Simulation summary

the gas-phase dissociative ionization e⁻ + C3H8 → nPr⁺ (rearranged) + H + 2 e⁻ (parent molecule: propane) was studied in ωB97M-V//ωB97X-D3(BJ), where its thermochemical threshold Eth(0 K) equals 11.37 eV.
the electron-impact fragmentation of CoH(CO)3 gas into the cation Co(CO)3⁺ and the atomic anion H⁻ was studied in B2GP-PLYP-D3(BJ)//ωB97X-D3(BJ) (remark: not checked against measurements), where its thermochemical threshold Eth(0 K) equals 9.96 eV.
the gas-phase ion-pair formation e⁻ + Si(vinyl)Cl → Si(vinyl)⁺ + Cl⁻ + e⁻ was studied in B2GP-PLYP-D3(BJ)//ωB97X-D3(BJ) (remark: not checked against measurements), where its thermochemical threshold Eth(0 K) equals 7.73 eV.
the electron-impact fragmentation of PdO(OH) gas into the cation Pd(OH)⁺ and the atomic anion O⁻ was studied in r²SCAN-D4//ωB97X-D3(BJ) (remark: not checked against measurements), where its thermochemical threshold Eth(0 K) equals 10.75 eV.
the gas-phase DEA reaction SiF2 + e⁻ → SiF⁻ + F was studied in r²SCAN-D4//ωB97X-D3(BJ) (remark: not checked against measurements), where its thermochemical threshold Eth(0 K) equals 5.49 eV.
the gas-phase dissociative ionization e⁻ + TeH → Te⁺ + H + 2 e⁻ was studied in CCSD(T)//ωB97X-D3(BJ) (remark: not checked against measurements), where its thermochemical threshold Eth(0 K) equals 11.55 eV.
the gas-phase dissociative electron attachment e⁻ + Mn(MeCp) → Mn + MeCp⁻ was studied in ωB97M-V//ωB97X-D3(BJ) (remark: not checked against measurements), where its thermochemical threshold Eth(0 K) equals 0.47 eV.
the gas-phase dissociative electron attachment e⁻ + GaMe2(SiH3) → GaMe(SiH3) + CH3⁻ was studied in B2GP-PLYP-D3(BJ)//ωB97X-D3(BJ) (remark: not checked against measurements), where its thermochemical threshold Eth(0 K) equals 3.13 eV.